DFT results

solid Co(C17H23)2 (C17H23 has SMILES CC(C)(C)c1c[c-](C(C)(C)C)c2ccccc12), molecular crystal, space group P21/c, 4 formula units per primitive cell
functional: r2SCAN+rVV10//rev-vdW-DF2
remark: the same calculation in rev-vdW-DF2 missed its lab check on differences between like compounds
ΔE_sub (static, no vibrations): 163.5 kJ mol⁻¹
ΔH_sub(298 K) estimated as ΔE_static − 2RT: 158.5 kJ mol⁻¹

clean Ni(111), ordered monolayer of the carboxylic acid C13H26O2 (R-COOH → RCOO* + ½ H2, R = dodecyl), 5.5 molecules per nm², 2 per cell
functional: r2SCAN+rVV10 on rev-vdW-DF2 geometries
remark: this kind of calculation missed its lab check; such changes were mostly too negative
work-function modification Δϕ due to the coating: -1.39 eV

monoclinic HfO2 (P2_1/c, monoclinic), nearest-neighbor W_{Hf}–S_{O} pair, charge +1, spin 1/2, on the O site with 4 Hf at a mean 2.20 Å, about C1 symmetry, nucleus: Hf with 7 O at 2.05 to 2.24 Å, 3.42 Å from the atom with the most spin
functional: r2SCAN on HSE06 geometries
integrated spin magnetization in the atom's Voronoi volume: 0.007 electrons

A-type La2O3, nearest-neighbor Si_{La}–Hf_{La} pair, charge +2, at a 4-fold site of O, C1 but nearly Cs symmetry, local vibrational mode: the 3rd highest of 4 found about its light atoms, mainly a stretch of O-Si
functional: DFT (r2SCAN)
modal KE fraction (O neighbour, 1.68 Å from defect Si): 0.68
KE(defect Si)/KE(mode): 0.17
kinetic energy distribution (KED) fraction for the more strongly contributing of 2 O atoms located 1.66 Å from the defect Si: 0.06
modal KE fraction (O neighbour, 1.64 Å from defect Si): 0.05
fraction of the mode's kinetic energy on an O atom 1.66 Å from the defect's Si (smaller fraction of 2 such atoms): 0.02

monoclinic ZrO2 (P21/c), C on O's site next to Ca on Zr's site, charge -2, at a 3-fold site of O, C1 symmetry, atom: the defect's C, with 1 O and 3 Zr as neighbours
functional: RPBE at r2SCAN's lattice
ωE (stiffest axis, all other atoms clamped): 718 1/cm

H-terminated Si(110) (one H per surface Si atom), etch step (*Si)(*SiH)2SiBr + HCl(g) → (*Si)(*SiH)SiBrCl + *SiH2 (HCl breaking the Si-Si chain bond), 1.25 nm² cell
functional: r2SCAN+rVV10
remark: its k-points omit Γ, so the gap may be too wide
E_HOMO − E_vac of the slab before reaction: -5.47 eV
vacuum-aligned LUMO level of the starting slab: -3.39 eV
top of the slab's occupied states relative to vacuum at the end of the step, with any evolved gas removed: -5.58 eV
slab LUMO energy vs. vacuum after reaction, with any gas-phase product removed: -3.56 eV

reaction Hf(CH3O)(MeCp)2(NH2)* + H* → Hf(MeCp)2(NH2)* + CH3OH* on Hf/N-terminated HfN(100)
functional: optB88-vdW//rev-vdW-DF2
remark: the same calculation in rev-vdW-DF2 missed its lab check; the barrier may be too low, as DFT didn't follow the whole path; the barrier may be far too high, as the path may not begin at the reactant's lowest pose
Ea relative to separately adsorbed reactants: 3.35 eV

polar orthorhombic Hf0.5Zr0.5O2 (space group Pca2_1) with 3.12% of the cations replaced by Al and 1.56% of the anions replaced by H, stress-free, one quasi-random Zr16Hf15AlO63H cell
functional: r2SCAN+rVV10
average Bader charge of Al: 2.60 e
average Bader charge of Hf: 2.72 e
average Bader charge of Zr: 2.69 e
average Bader charge of O: -1.36 e
average Bader charge of H: -0.61 e

interstitial H atom in amorphous InGaSnZnO of composition In:Ga:Sn:Zn = 2:1:1:2, mean over samples
functional: HISS
remark: a learned potential made the glass; not checked against measurements
(+1/-1) transition level below the conduction band minimum (most stable site for each charge state, hydride only for charge -1): -0.73 eV

amorphous SiO2 with 1.4 free OH groups per square nanometre, reaction Si(SCH3)* + CH3SH(g) → Si(SCH3)2* + H* (on O) at a top Si atom (originally bonded to 4 O), 1.45 nm² cell
functional: RPBE//r2SCAN+rVV10
remark: not checked against measurements; a state may be metastable; another Si also takes a fifth neighbour, which the equation doesn't show; one patch of a glass that a learned potential made; the site is in a strained three-membered ring; the surface is metastable, as it has a lower form
reaction energy ΔE for taking up the ligand: 0.09 eV

aqueous redox pair [Cu(C4H4O4)(H2O)5] / [Cu(C4H4O4)(H2O)]⁻ + 4 H2O, ligand, in any protonation state: succinate
functional: PBE0-D3(BJ)/SMD//B3LYP-D4 with no outer waters and a literature proton hydration energy
remark: the same calculation in ωB97M-V/SMD missed its lab check; the method's mean absolute error on like measurements is 0.38 V
standard electrode potential relative to the standard hydrogen electrode (SHE): 0.18 V

amorphous InGaZnO4 (a-InGaZnO4), O atom (bonded to 1 In, 1 Ga and 2 Zn; 2.48 Å from the defect) at an O vacancy with one H 2.7 Å away (charge -1; as H on metal; the missing O was bonded to 1 In and 2 Zn; the metals nearest to the vacant site are Zn at 1.2 Å, Zn at 1.8 Å, In at 2.3 Å, Ga at 2.9 Å and Ga at 2.9 Å)
functional: LAK on r2SCAN geometries
remark: such values missed their lab check; a learned potential made the glass; metals trap two of the electrons, and in HSE06 such forms are almost never as stable as charge +1
¹⁷O quadrupolar coupling constant C_Q: -2.98 MHz